First-principles data

optPBE-vdW run on Mo3Nb2 [R-3m], neutral Mo monovacancy (next to 4 Mo and 4 Nb), 35-atom host supercell finished: density of states within about 0.4 eV of the Fermi energy = 0.708 states/eV per atom